With LDA, we obtain for BPd (No. 63) a V/N of 10 Å³/atom. With MACE-MPA-0 (machine-learned potential), we obtain for Cs2MgC2O6 (R-3m) a V/N of 17 Å³/atom. Calculations on AgBa2FO2 (No. 166) with r²SCAN yield a V/N of 23 Å³/atom. With AM05, we obtain for Pb2HfOS3 (Immm) a V/N of 22 Å³/atom.